trigonal WTaGe (P31m, no. 157), point defect Mo_{Ta}, sublattice concentration 1/9 by MACE-MPA-0 (machine-learned potential) => substitution energy E_sub 0.9 eV
trigonal Nb₆Mg₃O₁₁ (P3̄m1, no. 164), point defect Si_{O} (next to 1 Mg and 3 Nb), sublattice concentration 1/22 by optB86b-vdW (remark: doubtful: it includes the strain energy of another functional's geometry) => substitution energy E_sub 7.6 eV
hexagonal Sn₃BaO₄ (P6̄2c, no. 190), point defect Au_{Sn}, sublattice concentration 1/12 by PET-OMat-S (machine-learned potential) => substitution energy E_sub 3.0 eV
orthorhombic K₂Te₃ (Pnma, no. 62), point defect Se_{Te} (6-fold site), sublattice concentration 1/24 by DFT-PBEsol => substitution energy E_sub 0.0 eV
tetragonal InAgTe₂ (I4̄2d, no. 122), point defect Zn_{In}, sublattice concentration 1/8 by PET-OMat-S (machine-learned potential) => substitution energy E_sub 0.2 eV
cubic InPd₇ (Fm3̄m, no. 225), point defect Pb_{In}, sublattice concentration 1/4 by DFT-PBEsol => substitution energy E_sub 0.7 eV
orthorhombic RbIO₃ (Pmn2₁, no. 31), point defect P_{O} (2-fold site), sublattice concentration 1/24 by hybrid DFT (HSE06) => substitution energy E_sub 4.5 eV
In4GaP2As3 (P1), Ge substituting for P (next to 1 Ga and 3 In), 1 in 6 by mBEEF (remark: doubtful: it includes the strain energy of another functional's geometry) => substitution energy E_sub 1.5 eV
tetragonal Mn₃Si (P4/mmm, no. 123), point defect Ge_{Si}, sublattice concentration 1/8 by MACE-MPA-0 (machine-learned potential) => substitution energy E_sub 1.0 eV
monoclinic Ni₂Pt₄GeSi₂ (Pm, no. 6), point defect Sb_{Si} (site 2 of 2), sublattice concentration 1/8 by DFT-PBEsol => substitution energy E_sub 2.0 eV
wurtzite CdSe, point defect Cu_{Cd}, sublattice concentration 1/18 by PET-OMat-S (machine-learned potential) => substitution energy E_sub 1.2 eV
monoclinic Cd₃Mg₃S₅Te (Cm, no. 8), point defect As_{S} (site 3 of 5), sublattice concentration 1/15 by DFT (LDA) (remark: doubtful: it includes the strain energy of another functional's geometry) => substitution energy E_sub 2.4 eV
WTiMo2S8 (Pmm2), Re substituting for Mo (site 2 of 2), 1 in 4 by r2SCAN+D3(BJ) => substitution energy E_sub 0.3 eV
rhombohedral Ga₂Ta₅C₃ (R3̄m, no. 166), point defect Si_{Ga}, sublattice concentration 1/8 by DFT (LDA) (remark: doubtful: it includes the strain energy of another functional's geometry) => substitution energy E_sub 0.0 eV
Ta4CuGa (I422), Co substituting for Cu, 1 in 4 by r2SCAN+rVV10 => substitution energy E_sub -0.3 eV
trigonal Pt₅S₄Se₅Te (P3m1, no. 156), point defect Al_{Pt} (site 3 of 5), sublattice concentration 1/15 by r2SCAN+D3(BJ) => substitution energy E_sub -1.2 eV
tetragonal Ba₂NaO₆I (I4/mmm, no. 139), point defect F_{O}, sublattice concentration 1/18 by MS0 (remark: doubtful: it includes the strain energy of another functional's geometry) => substitution energy E_sub -0.5 eV
hexagonal RuScSi, point defect Bi_{Si} (9-fold site), sublattice concentration 1/9 by rMS-RPBEl (remark: doubtful: it includes the strain energy of another functional's geometry) => substitution energy E_sub 1.7 eV
rhombohedral NbScMg₂O₆ (R3, no. 146), point defect Ru_{Nb}, sublattice concentration 1/4 by MACE-MPA-0+D3(BJ) (machine-learned potential) => substitution energy E_sub 6.6 eV
Ca2Ag5Zn2 (P4/mmm), Cd substituting for Zn, 1 in 8 by WC (remark: doubtful: it includes the strain energy of another functional's geometry) => substitution energy E_sub 0.2 eV
cubic PtCaRa₂O₆ (Fm3̄m, no. 225), point defect N_{O}, sublattice concentration 1/24 by mBEEF (remark: doubtful: it includes the strain energy of another functional's geometry) => substitution energy E_sub 4.1 eV
beta-Y2Si2O7 (C2/m), Bi substituting for Y, 1 in 6 by DFT-PBEsol => substitution energy E_sub 6.3 eV
trigonal Pb₆S₅Se (P3̄m1, no. 164), point defect I_{S} (site 2 of 3), sublattice concentration 1/15 by r2SCAN+rVV10 => substitution energy E_sub 0.8 eV
monoclinic Cu₂Ir₇Y₂La (C2/m, no. 12), point defect Lu_{Y}, sublattice concentration 1/6 by optB88-vdW (remark: doubtful: it includes the strain energy of another functional's geometry) => substitution energy E_sub 0.1 eV
orthorhombic CuLaCaTe₃ (Cmcm, no. 63), point defect Li_{Cu}, sublattice concentration 1/6 by MACE-MPA-0 (machine-learned potential) => substitution energy E_sub -1.3 eV
MoSi2-type PdTi₂, point defect Fe_{Pd}, sublattice concentration 1/9 by MACE-MPA-0 (machine-learned potential) => substitution energy E_sub 1.1 eV
Al₂ZnO₄ spinel, point defect Ca_{Zn}, sublattice concentration 1/8 by DFT (LDA) (remark: doubtful: it includes the strain energy of another functional's geometry) => substitution energy E_sub -2.0 eV
CaSi3 (I4/mmm), As substituting for Si (site 2 of 2), 1 in 48 by GAM (remark: doubtful: it includes the strain energy of another functional's geometry) => substitution energy E_sub 0.3 eV
trigonal SnHf₄S₇Se₃ (P3m1, no. 156), point defect Bi_{Hf} (site 3 of 4), sublattice concentration 1/12 by MACE-MPA-0+D3(BJ) (machine-learned potential) => substitution energy E_sub 4.6 eV
Y3Ni6Al2 (Im-3m), Hf substituting for Y, 1 in 12 by DFT (r2SCAN) => substitution energy E_sub 0.0 eV
Zr3Se2Te4 (P-3m1), Bi substituting for Zr (next to 6 Te), 1 in 12 by DFT (r2SCAN) (remark: doubtful: it includes the strain energy of another functional's geometry) => substitution energy E_sub 3.5 eV
tetragonal PdIr₂Zr (P4/mmm, no. 123), point defect Sc_{Zr}, sublattice concentration 1/8 by r2SCAN+rVV10 => substitution energy E_sub 0.3 eV